| formula | symmetry | case | theory | remark | PL FWHM (300 K, electron capture, initial charge -1) [eV] |
|---|---|---|---|---|---|
| MgGeO3 | Pbca | Mg vacancy, site 8c at 0.16 0.12 0.51 | r2SCAN with HSE06 band edges | further charges may be stable | 0.73 |